Calculated properties

When RhNi₃Y₄ (Pmm2) is calculated with r2SCAN, the interband ε2 (0.5 eV) is 31, the interband ε2 (0.75 eV) is 21, the interband ε2 (1 eV) is 29, the interband ε2 (1.25 eV) is 32, the interband ε2 (1.5 eV) is 29 and the interband ε2 (2 eV) is 21.
When La8PtGa2 (C2/m) is calculated with r2SCAN, the interband ε2 (0.5 eV) is 94, the interband ε2 (0.75 eV) is 61, the interband ε2 (1 eV) is 45, the interband ε2 (1.25 eV) is 40, the interband ε2 (1.5 eV) is 33 and the interband ε2 (2 eV) is 24.
We ran r2SCAN on V₂Ti₃B₆ (Cmmm) and found that its interband ε2 (0.5 eV) is 27, its interband ε2 (0.75 eV) is 25, its interband ε2 (1 eV) is 27, its interband ε2 (1.25 eV) is 22, its interband ε2 (1.5 eV) is 21 and its interband ε2 (2 eV) is 20.
We ran r2SCAN on Ga₂Au₂ZrSc (P-6m2) and found that its interband ε2 (3 eV) is 13 and its interband ε2 (5 eV) is 9.7.
We ran r2SCAN on SnNb₄B₂P (P-6m2) and found that its interband ε2 (0.5 eV) is 33, its interband ε2 (0.75 eV) is 27, its interband ε2 (1 eV) is 20, its interband ε2 (1.25 eV) is 25, its interband ε2 (1.5 eV) is 22 and its interband ε2 (2 eV) is 24.
When Ru₂VTa (P4/mmm) is calculated with r2SCAN, the interband ε2 (0.5 eV) is 43, the interband ε2 (0.75 eV) is 43, the interband ε2 (1 eV) is 38, the interband ε2 (1.25 eV) is 33, the interband ε2 (1.5 eV) is 39 and the interband ε2 (2 eV) is 33.
We ran r2SCAN on Ga₂Cu₄Sc₃ (P-3m1) and found that its interband ε2 (3 eV) is 12 and its interband ε2 (5 eV) is 9.8.
We ran r2SCAN on Ni8Ga2P (Immm) and found that its interband ε2 (0.5 eV) is 85, its interband ε2 (0.75 eV) is 53, its interband ε2 (1 eV) is 46, its interband ε2 (1.25 eV) is 37, its interband ε2 (1.5 eV) is 26 and its interband ε2 (2 eV) is 16.
When Bi₂AgSc (P4/nmm) is calculated with r2SCAN+rVV10, the interband ε2 (3 eV) is 15 and the interband ε2 (5 eV) is 7.9.
When Y₄GaC₂Bi (P-6m2) is calculated with r2SCAN, the interband ε2 (3 eV) is 8.1 and the interband ε2 (5 eV) is 8.0.
We ran r2SCAN on Ga₄PtNi (P4/mmm) and found that its interband ε2 (0.5 eV) is 78, its interband ε2 (0.75 eV) is 54, its interband ε2 (1 eV) is 27, its interband ε2 (1.25 eV) is 11, its interband ε2 (1.5 eV) is 7.4 and its interband ε2 (2 eV) is 6.6.
We ran r2SCAN on Ba2AuGa4Ge3 (P-4m2) and found that its interband ε2 (0.5 eV) is 72, its interband ε2 (0.75 eV) is 38, its interband ε2 (1 eV) is 31, its interband ε2 (1.25 eV) is 26, its interband ε2 (1.5 eV) is 27 and its interband ε2 (2 eV) is 20.